Calculated properties

PtSeO<sub>3</sub> in C2/m; r²SCAN+rVV10; formation energy: -0.60 eV/atom
Sr3Ga2Se6 in C2/c; HSE06; calculated least direct gap: 3.14 eV
BeThLaSi<sub>3</sub> in Imm2; linear response in PBEsol; electron-phonon coupling λ: 0.23
Au<sub>3</sub>N in Pm-3m; r²SCAN (remark: without LO-TO splitting); highest zone-center phonon frequency: 440 cm-1
BaGeN2 in Cmce; r²SCAN; electronic permittivity by r2SCAN: 5.33
PtSrAs in P6<sub>3</sub>/mmc, wavelength: 633, thickness: 10; PBEsol; yellowness b*: 17; chroma C*: 19; share of sunlight that a flat surface absorbs: 48 %; share of daylight that a film 10 nm thick passes: 61 %; width of the hyperbolic range of photon energy: 0.71 eV
RePCl in P2<sub>1</sub>/c; r²SCAN; volume: 18.8 Å³/atom
C15 W<sub>2</sub>Hf; r²SCAN; calculated band gap: 0.00 eV
BiCs<sub>2</sub>H in Cmcm; r²SCAN; calculated least direct gap: 0.67 eV
InZnCuLu in F-43m; PBEsol; phonon-limited resistivity at 300 K along the best direction: 9.98 μΩ cm; ratio of the highest to the lowest resistivity by direction: 1.00; phonon-limited resistivity at 77 K by Ziman's formula: 2.01 μΩ cm; rise of the phonon-limited resistivity with temperature at 300 K: 0.35 % per K; Drude lifetime of the electrons at 300 K: 13.4 fs; plasma energy in PBEsol: 6.04 eV
MgSe<sub>2</sub>O<sub>5</sub> in Pbcn; r²SCAN+rVV10; volume: 13.2 Å³/atom
Ir<sub>3</sub>Si in I4/mcm; r²SCAN; formation energy: -0.40 eV/atom; vs measured: formation enthalpy = -36.7 kcal/mol (298 K)
PdLiTe in F-43m; anisotropic Eliashberg theory in r²SCAN; superconducting temperature by anisotropic Eliashberg theory in r2SCAN: 1.5 K
La4Te3 in I-43d; r²SCAN+rVV10; net magnetic moment: 0.00 μB/atom
TiGe in Pnma; r²SCAN; energy above competing phases: 36 meV/atom; states at Fermi level: 0.22 per eV per atom
CsSbSe<sub>2</sub> in Cm; r²SCAN with spin-orbit coupling; Rashba coefficient of the valence edge in r2SCAN: 0.23 eV Å; valley splitting of the valence edge in r2SCAN: 0.000 meV
LaAl2Si2 in P-3m1; PBEsol; resistivity at 300 K of a square wire 8 nm wide: 25.6 μΩ cm
Tl2CdSnTe4 in I-42m; r²SCAN+rVV10; net magnetic moment: 0.00 μB/atom
Al<sub>3</sub>PdLa in I4mm; PBEsol; resistivity at 300 K of a square wire 8 nm wide: 39.9 μΩ cm
brucite MgO<sub>2</sub>H<sub>2</sub> in P-3m1; r²SCAN+rVV10, averaged at 300 K; mean hole mass: 3.93 mₑ
Tl<sub>2</sub>Sc<sub>2</sub>C in P-3m1; PBEsol; net magnetic moment: 0.00 μB/atom
Be<sub>2</sub>GeO<sub>4</sub> in P-1, temperature: 300, bands: hse06, carriers: electrons, doping: 19; strained cells' levels (r²SCAN, without spin-orbit coupling); electrons' deformation potential: 4.6 eV
In2SeS in Pmma; r²SCAN+rVV10; formation energy: -0.65 eV/atom
Hf2Hg in I4/mmm; PBEsol with the coupling to phonons; Sommerfeld coefficient γ: 12.42 mJ/(mol K²)